DFT results

1. Ge6 Sn1 Te8 [R-3, no. 148], freestanding sheet, 1 layer: N12 IP 4.73 eV
2. cadmium tin selenide (Cd<sub>4</sub>SnSe<sub>5</sub>) [I4/mmm, no. 139], (1 0 0) slab, 8.1 Å film: HISS (remark: doubtful: this k-mesh is coarse for a metal) IP 5.82 eV